First-principles data

formula & symmetry & case & theory & remark & result \\
\hline
Ag & Fm-3m & (111) surface, 7.2 Å film & PBE & - & mean nearest-neighbour distance 2.917 Å; film thickness t from the outermost nuclear positions 4.751 Å; minimum atomic pair distance r_min 2.917 Å \\
tetragonal magnesium manganese nitride MgMnN2 (110) & I-42d & 8.0-Å-thick slab & PBEsol & doubtful & mean nearest-neighbour distance 1.808 Å; film thickness t from the outermost nuclear positions 6.697 Å; minimum atomic pair distance r_min 1.648 Å \\
rhombohedral aluminum oxide Al2O3 (11-20) & R-3 & 7.3-Å-thick slab & PBE & - & mean nearest-neighbour distance 1.812 Å; film thickness t from the outermost nuclear positions 6.739 Å; minimum atomic pair distance r_min 1.716 Å \\
tetragonal hafnium zirconium nitride HfZrN2 (110) & P4/mmm & 4.5-Å-thick slab & PBEsol & - & mean nearest-neighbour distance 2.209 Å; film thickness t from the outermost nuclear positions 2.368 Å; minimum atomic pair distance r_min 2.174 Å \\
rhombohedral cadmium chloride CdCl2 & R-3m & 2D slab, thickness of 4 layers & PBE+D3(BJ) & - & mean nearest-neighbour distance 2.653 Å; separation of the outermost nuclei along the surface normal 20.51 Å; average layer spacing d_avg 5.869 Å \\
monoclinic Pt2GeSi (010) & P21/m & 3.6-Å-thick slab & PBEsol & - & mean nearest-neighbour distance 2.421 Å; film thickness t from the outermost nuclear positions 3.008 Å; minimum atomic pair distance r_min 2.384 Å \\
hexagonal Cs (0001) & P63/mmc & 17.6-Å-thick slab & PBE & - & mean nearest-neighbour distance 5.449 Å; film thickness t from the outermost nuclear positions 13.23 Å; minimum atomic pair distance r_min 5.436 Å \\
KRbAu2 & Fm-3m & (110) surface, 11.6 Å film & PBE & - & mean nearest-neighbour distance 3.474 Å; film thickness t from the outermost nuclear positions 9.042 Å; minimum atomic pair distance r_min 3.414 Å \\
Ru3Ga4 & C2/m & (001) surface, 9.6 Å film & PBEsol & - & mean nearest-neighbour distance 2.470 Å; film thickness t from the outermost nuclear positions 7.885 Å; minimum atomic pair distance r_min 2.424 Å \\
hexagonal Ag3In intermetallic & P-6m2 & (11-20) slab, 6.1-Å-thick slab & PBE & - & mean nearest-neighbour distance 2.846 Å; film thickness t from the outermost nuclear positions 5.422 Å; minimum atomic pair distance r_min 2.809 Å \\
lanthanum carbide LaC2 & - & (001) thin film, thickness ~13 Å, B replacing the outermost C atoms & PBEsol & - & mean nearest-neighbour distance 1.759 Å; separation of the outermost nuclei along the surface normal 11.35 Å; substituent–host nearest-neighbor distance in the film 1.402 Å \\
silver subfluoride (Ag2F) & - & (11-20) slab, 4.4-Å-thick slab & PBEsol & - & mean nearest-neighbour distance 2.392 Å; film thickness t from the outermost nuclear positions 3.078 Å; minimum atomic pair distance r_min 2.329 Å \\
monoclinic Fe4Co intermetallic & C2/m & (100) slab, 5.7-Å-thick slab & PBEsol & - & mean nearest-neighbour distance 2.369 Å; film thickness t from the outermost nuclear positions 4.451 Å; minimum atomic pair distance r_min 2.330 Å \\
rhombohedral B4N3P & R-3m & 2D slab, number of layers: 1 & r2SCAN+D3(BJ) & - & mean nearest-neighbour distance 1.509 Å; separation of the outermost nuclei along the surface normal 1.222 Å; a-axis length 5.134 Å \\
orthorhombic Ge2N2O (110) & Cmc21 & 9.8-Å-thick slab & r2SCAN & - & mean nearest-neighbour distance 1.772 Å; film thickness t from the outermost nuclear positions 8.231 Å; minimum atomic pair distance r_min 1.722 Å \\
beta-ZrNBr & - & 2D slab, number of layers: 1 & PBE+D3(BJ) & - & mean nearest-neighbour distance 2.392 Å; separation of the outermost nuclei along the surface normal 6.572 Å; a-axis length 3.635 Å \\
tetradymite-type Sb2SeTe2 & R-3m & 2D slab, thickness of 2 layers & PBE+D3(BJ) & - & mean nearest-neighbour distance 2.984 Å; separation of the outermost nuclei along the surface normal 16.88 Å; average layer spacing d_avg 9.821 Å \\
Rh & Fm-3m & (111) surface, 8.8 Å film & r2SCAN & - & mean nearest-neighbour distance 2.661 Å; film thickness t from the outermost nuclear positions 6.485 Å; minimum atomic pair distance r_min 2.657 Å \\
trigonal bismuth aluminum sulfide BiAlS3 & P3m1 & 2D slab, thickness of 2 layers & PBE+D3(BJ) & - & mean nearest-neighbour distance 2.422 Å; separation of the outermost nuclei along the surface normal 15.89 Å; average layer spacing d_avg 9.411 Å \\
rhombohedral gallium aluminum nitride GaAl3N4 (11-20) & R-3m & 5.8-Å-thick slab & PBE & - & mean nearest-neighbour distance 1.919 Å; film thickness t from the outermost nuclear positions 4.346 Å; minimum atomic pair distance r_min 1.897 Å \\
AlB3N4 & - & 2D slab & LDA & - & mean nearest-neighbour distance 1.488 Å; separation of the outermost nuclei along the surface normal 0.000 Å; a-axis length 5.313 Å; B–neighbour distance averaged over the 3 closest atoms 1.482 Å; Al–neighbour distance averaged over the 3 closest atoms 1.698 Å \\
rhombohedral Al2CTe (11-20) & R3m & 5.4-Å-thick slab & PBEsol & - & mean nearest-neighbour distance 2.093 Å; film thickness t from the outermost nuclear positions 4.521 Å; minimum atomic pair distance r_min 1.863 Å \\
FeRh intermetallic & - & (110) thin film, thickness ~10 Å, Mn replacing the outermost Fe atoms & PBEsol & - & mean nearest-neighbour distance 2.531 Å; separation of the outermost nuclei along the surface normal 8.636 Å; substituent–host nearest-neighbor distance in the film 2.576 Å \\
monoclinic lithium silver tantalum telluride LiAgTa2Te6 (010) & C2/m & 3.7-Å-thick slab & PBEsol & - & mean nearest-neighbour distance 2.719 Å; film thickness t from the outermost nuclear positions 3.288 Å; minimum atomic pair distance r_min 2.587 Å \\